{"formula": "AcCo2Ni3", "sg": "Pmma", "xc": "DFT-r2SCAN", "largest atomic moment [μB]": 1.77, "magnetisation [T]": 0.56, "size of the spin polarisation at Fermi level [%]": 48, "lead of parallel spins over the best other order [meV per magnetic atom]": 23}
{"formula": "cubic Cr2 V1 W1", "sg": "Fm3̄m, cubic", "xc": "DFT-r2SCAN", "largest atomic moment [μB]": 1.13, "magnetisation [T]": 0.15, "size of the spin polarisation at Fermi level [%]": 35}
{"formula": "orthorhombic O5 Sr2 V2", "sg": "Pnma, orthorhombic", "xc": "r²SCAN+U", "remark": "the magnetic order is undecided", "largest atomic moment [μB]": 1.47, "magnetisation [T]": 0.00, "lead of parallel spins over the best other order [meV per magnetic atom]": -20}
{"formula": "orthorhombic Al1 Mn5 Ta2 W1", "sg": "Imma, orthorhombic", "xc": "DFT-r2SCAN", "largest atomic moment [μB]": 2.63, "magnetisation [T]": 0.00, "size of the spin polarisation at Fermi level [%]": 0.00}
{"formula": "rhombohedral Co3 O14 Ti1 Y4", "sg": "R3̄m, rhombohedral", "xc": "r²SCAN+U", "remark": "the magnetic order is undecided", "largest atomic moment [μB]": 1.13, "magnetisation [T]": 0.05, "lead of parallel spins over the best other order [meV per magnetic atom]": -6}
{"formula": "Ti5Mn3C", "sg": "P4/mmm", "xc": "DFT-r2SCAN", "remark": "the magnetic order is undecided", "largest atomic moment [μB]": 2.91, "magnetisation [T]": 0.15, "size of the spin polarisation at Fermi level [%]": 50, "lead of parallel spins over the best other order [meV per magnetic atom]": 3}
{"formula": "Cu2RuWO6", "sg": "P1", "xc": "DFT-r2SCAN", "remark": "the magnetic order is undecided", "largest atomic moment [μB]": 0.87, "magnetisation [T]": 0.01, "size of the spin polarisation at Fermi level [%]": 16}
{"formula": "Eu3Hf3Sb4", "sg": "C2/m", "xc": "DFT-r2SCAN", "remark": "the magnetic order is undecided", "largest atomic moment [μB]": 6.87, "magnetisation [T]": 0.85, "size of the spin polarisation at Fermi level [%]": 67, "lead of parallel spins over the best other order [meV per magnetic atom]": 1}
{"formula": "LuVO₃ perovskite", "measured": "ordered moment = 1.18 μB (distorted perovskite, for V, 4.2 K, neutron diffraction)", "xc": "r²SCAN+U", "largest atomic moment [μB]": 1.52, "magnetisation [T]": 0.43, "lead of parallel spins over the best other order [meV per magnetic atom]": 5}
{"formula": "monoclinic Ca1 Cd1 O3 Te1 V1", "sg": "P2₁, monoclinic", "xc": "r²SCAN+rVV10", "remark": "the magnetic order is undecided", "largest atomic moment [μB]": 0.74, "magnetisation [T]": 0.08, "lead of parallel spins over the best other order [meV per magnetic atom]": 0.0}
{"formula": "orthorhombic Nb2 Te5", "sg": "Cmcm, orthorhombic", "xc": "r²SCAN+rVV10", "remark": "the magnetic order is undecided", "largest atomic moment [μB]": 0.49, "magnetisation [T]": 0.00, "size of the spin polarisation at Fermi level [%]": 0.00, "lead of parallel spins over the best other order [meV per magnetic atom]": -2}
{"formula": "monoclinic Ca1 Co1 Mg1 S4 Sn1", "sg": "Pm, monoclinic", "xc": "DFT-r2SCAN", "largest atomic moment [μB]": 2.31, "magnetisation [T]": 0.00, "lead of parallel spins over the best other order [meV per magnetic atom]": -85}